compound, space group, case, theory, result
BiScSe3 (010), P2_1/m, film thickness 3.9 Å, GGA-PBEsol, electron affinity 3.88 eV
CGe3Si2, P3m1, "neutral carbon on the germanium site (C_{Ge}) (next to 3 Ge and 1 Si), cell size N_atoms = 24", HSE06 hybrid DFT, density of states within about 0.4 eV of the Fermi level 0.084 states/eV per atom
EuHg, Pm-3m, "neutral Hg vacancy, 32-atom cell", GGA-PBEsol, mean outward shift of the defect site's first shell of neighbours 0.003 Å; largest shift of a host atom 0.004 Å
Al3Cu2Sc, P6/mmm, "neutral scandium on the copper site (Sc_{Cu}), 36-atom supercell, elemental reference states", SevenNet-0 (machine-learned potential), formation energy 1.10 eV